Calculated properties

Formula; Case; Functional; Remark; Fermi level above the 4H-SiC VBM at which charge states +1 and 0 have equal formation energy [eV]; Fermi level above the 4H-SiC VBM at which charge states 0 and -1 have equal formation energy [eV]
C vacancy with added 3 H near the interface of SiO2 on the polar faces of 4H-SiC; 3.8 Å from the SiO2/4H-SiC(0001) Si-face interface (interface 1), on the 4H-SiC side; HSE06 hybrid DFT; "one site in one model; this method missed its lab check"; 1.99; 2.51